Q: What does r²SCAN+rVV10 give for InGa3Sb4 in P-421m?
A: The net magnetic moment μ is 0.00 μB/atom.

Task: estimate the r²SCAN+U+rVV10 result for YTiAsO6 in P312, no. 149.
Answer: net magnetic moment μ 0.00 μB/atom

Q: What does r²SCAN+D4 give for YSbSe in P4/nmm, no. 129?
A: The net magnetic moment μ is 0.00 μB/atom.

Task: estimate the r²SCANh result for MgVO2 (magnesium vanadium oxide) in I41/amd, no. 141.
Answer: net magnetic moment μ 0.00 μB/atom

Q: What does r²SCAN give for TiGe2N4 in R-3m, no. 166?
A: The net magnetic moment μ is 0.00 μB/atom.

Q: What does r²SCAN+rVV10 give for ZrTiWS7 in P1?
A: The net magnetic moment μ is 0.00 μB/atom.

Q: What does r²SCAN+rVV10 give for Cr2WSe5 (chromium tungsten selenide) in P312, no. 149 (remark: the magnetic order is undecided)?
A: The net magnetic moment μ is 0.75 μB/atom.

Task: estimate the r²SCAN+rVV10 result for GeSe3S in Ama2, no. 40.
Answer: net magnetic moment μ 0.00 μB/atom

Task: estimate the r²SCAN result for AuRuO2 in R-3m.
Answer: net magnetic moment μ 0.25 μB/atom

Q: What does r²SCAN give for intermetallic TaFeAl2 in P-3m1, no. 164?
A: The net magnetic moment μ is 0.67 μB/atom.

Q: What does r²SCAN+rVV10 give for MoMn3AlAs4 in P21/m (remark: the magnetic order is undecided)?
A: The net magnetic moment μ is 1.06 μB/atom.

Task: estimate the r²SCAN+U result for SrLaFeReO6 in P4/mmm.
Answer: net magnetic moment μ 0.00 μB/atom

Task: estimate the r²SCAN+U result for AgV2O5 (silver vanadium oxide) in Pnma, no. 62.
Answer: net magnetic moment μ 0.00 μB/atom

Task: estimate the r²SCAN+rVV10 result for Zn2GaO2(AsO4) in Cmcm, no. 63.
Answer: net magnetic moment μ 0.00 μB/atom

Q: What does r²SCAN+rVV10 give for PtSiSb2 in Pbcn?
A: The net magnetic moment μ is 0.00 μB/atom.

Task: estimate the r²SCAN result for Ti2NbB6 (titanium niobium boride) in P6/mmm, no. 191.
Answer: net magnetic moment μ 0.00 μB/atom

Q: What does r²SCAN+U give for Ni2InAlO5 (nickel indium aluminum oxide) in P21, no. 4 (remark: the magnetic order is undecided)?
A: The net magnetic moment μ is 0.11 μB/atom.

Task: estimate the r²SCAN+U result for CoHfO3 (cobalt hafnium oxide) in Pnma, no. 62.
Answer: net magnetic moment μ 0.00 μB/atom

Task: estimate the r²SCAN result for θ-TaN in P-6m2.
Answer: net magnetic moment μ 0.00 μB/atom

Q: What does r²SCAN+U give for NiFeInO4 (nickel iron indium oxide) in P21/m, no. 11?
A: The net magnetic moment μ is 0.00 μB/atom.
Experiment gives NiFeInO4 (spinel, Fd-3m) a saturation moment per atom of 0.357 μB.

Task: estimate the r²SCAN+rVV10 result for Ni3Ga2Sb4 (nickel gallium antimonide) in P21/m, no. 11.
Answer: net magnetic moment μ 0.00 μB/atom

Q: What does r²SCAN give for Li8FeCo7Ge8 (lithium iron cobalt germanide) in P-4m2, no. 115 (remark: the magnetic order is undecided)?
A: The net magnetic moment μ is 0.10 μB/atom.

Q: What does r²SCAN+rVV10 give for GaHfF7 (gallium hafnium fluoride) in Cmmm, no. 65?
A: The net magnetic moment μ is 0.00 μB/atom.

Q: What does r²SCAN+U give for GaTi3O6 in P63/mcm?
A: The net magnetic moment μ is 0.00 μB/atom.